Computed values

formula; system; theory; remark; ionization energy [eV]
zirconium nitride bromide (ZrNBr); sheet, biaxially strained in plane by -1%; DFT-LDA; -; 6.5
Ge₂SSe; sheet, biaxially strained in plane by +1%; PBE+SOC; -; 4.9
HfZrSe₄; sheet; GGA-PBEsol; -; 5.5
GaSe; sheet; r2SCAN meta-GGA; -; 6.0
Ge₄SeS₇; sheet, in the Sn₄SeS₇ lattice; GGA-PBEsol; doubtful; 6.7
GeSb₂SeTe₃; sheet, biaxially strained in plane by -2.4%; RPBE; doubtful; 4.6
SnSb₂S₂Te₂; sheet, biaxially strained in plane by -0.5%; r2SCAN+rVV10; doubtful; 4.6
AsSbS₃; sheet; GGA-PBEsol; doubtful; 5.7
gallium(II) sulfide (GaS); sheet; GGA-PBE; -; 6.3
germanium monosulfide (GeS); sheet; DFT-LDA; -; 5.0
InGaS₂; sheet; PBE0@PBE; doubtful; 7.1
bismuth tellurochloride (BiTeCl); sheet, +0.8% uniaxial strain along the shortest lattice vector; HSE06+D3(BJ); doubtful; 6.4
GeSb2Te4; sheet; rev-vdW-DF2; doubtful; 5.3
Al₂SeS; sheet, biaxially strained in plane by +1.5%; r2SCAN meta-GGA; -; 6.2
SnPtS₂Se₂; sheet; GGA-PBEsol; -; 5.9
Mo₂S₃Se; sheet; vdW-DF-cx; doubtful; 6.1
Sb₂SeTe₂; sheet, biaxially strained in plane by -0.8%; DFT-LDA; doubtful; 5.0
MoSSe; sheet; DFT-LDA; -; 5.8
WSTe; sheet; GGA-PBE; doubtful; 4.3
CdPb₅O₆; sheet, -0.5% in-plane uniaxial strain perpendicular to the shortest lattice vector; GGA-PBEsol; -; 4.6
antimony telluride (Sb₂Te₃); sheet, biaxially strained in plane by +1.5%; HSE06 hybrid DFT; -; 5.3
copper(II) chloride (CuCl₂); sheet, εyy = +3%, other strain components zero, y in-plane and ⊥ shortest lattice vector; GGA-PBE; doubtful; 6.6
SnGeSe₂; sheet, biaxially strained in plane by +1.2%; HSE06 hybrid DFT; doubtful: the k-points may have missed a band edge, or a crossing of bands; 5.2
SnSSe; sheet; GGA-PBE; doubtful; 6.4
CaCl2; sheet, -3% uniaxial strain in its plane, at right angles to a shortest lattice vector; GGA-PBEsol; -; 8.2
indium monoselenide (InSe); sheet; GGA-PBE; -; 5.9
Ge₂S₃Se; sheet, in the Sn₂S₃Se lattice; r2SCAN meta-GGA; doubtful; 7.0
bismuth selenide (Bi₂Se₃); sheet; HSE06@PBE; -; 5.9
In₈Te₂Se₅S; sheet, -3% in-plane uniaxial strain perpendicular to the shortest lattice vector; GGA-PBEsol; -; 5.9
GdLaBr6; sheet; HSE06 hybrid DFT; -; 8.5
PtSSe; sheet, biaxially strained in plane by +1.6%; rev-vdW-DF2; doubtful; 5.7
molybdenum disulfide (MoS₂); sheet, -1.6% in-plane uniaxial strain perpendicular to the shortest lattice vector; GGA-PBE; -; 5.9